Simulation summary

Crystal; Symmetry; Case; Functional; Specific surface energy [J m⁻²]
Al1 Pt2 Sb1 Ti2(101) slab; I-42d, no. 122; top layer half a layer of Pt, then TiSb; r²SCAN; 1.9
Ru1 Y3(001) slab; Pnma, no. 62; top layer Ru, then Y; r²SCAN; 1.3